Simulation summary

formula & space group & system & functional & true stress σ at a tensile strain of 15% [GPa] & true stress σ at a tensile strain of 17.5% [GPa] & true stress σ at a tensile strain of 20% [GPa] & true stress σ at a tensile strain of 22.5% [GPa] \\
\hline
Si & Fd-3m & ordered alloy with Ga substituting for 1 of 16 Si atoms, F-43m Si15Ga cell, zero net charge, [111] tensile loading, transverse and shear stresses relaxed & r2SCAN & 19.6 & 20.8 & 20.8 & 20.2 \\